HSE06@PBE run on pyrite-type MgO₂, substitutional Cl on the O site, 12.5% Cl doping finished: calculated ε(lowest unoccupied) − ε(highest occupied) = 2.698 eV, net μ_spin per cell = 1 Bohr magnetons, maximum site-projected spin moment = 0.361 Bohr magnetons
PBE run on GaTi₂ [P6₃/mmc], substitutional Sn on the Ga site, 1 of 12 replaced finished: DOS near E_F (about ±0.4 eV) = 1.076 states/eV per atom
PBE+D3(BJ) run on GaSe [P-6m2], Si substituting for Ga (site 2 of 2), 1 in 16 (remark: doubtful) finished: net μ_spin per cell = 0.100 Bohr magnetons, maximum site-projected spin moment = 0.009 Bohr magnetons
LDA run on hexagonal-diamond Ge(101̄0) slab [P6₃/mmc], H-terminated 3.5 Å slab finished: ionization energy = 4.5 eV
HSE06@PBE run on MgZnO2 [R3m] finished: calculated max. energy gap near E_F = 3.479 eV, calculated ε(lowest unoccupied) − ε(highest occupied) = 3.479 eV; vs measured: Mg0.5Zn0.5O (alloy): band gap = 4.5 eV (film, metastable solid solution)
CHGNet 0.3.0 (machine-learned potential) run on zinc-blende BiGa [F4̄3m] finished: atomic volume = 33 A^3/atom
r2SCAN run on ordered ReNi₂Ga₀.₅Al₀.₅(100) slab [C2/m], 3.5 Å thin film finished: DOS near E_F (about ±0.2 eV) = 1.196 states/eV per atom
PBEsol run on ordered Cs₀.₅Rb₀.₅CuO₂(010) slab [Amm2], 10.2 Å thin film finished: ionization energy = 3.5 eV